Q: What does LAK on r²SCAN geometries give for an O atom (bonded to 1 In, 2 Ga and 1 Zn; 2.98 Å from the defect) at an O vacancy (charge 0; the missing O was bonded to 1 In, 1 Ga and 1 Zn; nearest metals Ga at 1.5 Å, In at 1.9 Å, Zn at 3.0 Å, Zn at 3.4 Å and Zn at 3.7 Å) in amorphous InGaZnO4 of low density (5.24 g/cm³) (remark: such values missed their lab check; a learned potential made the glass)?
A: The quadrupole coupling C_Q of ¹⁷O is 3.24 MHz.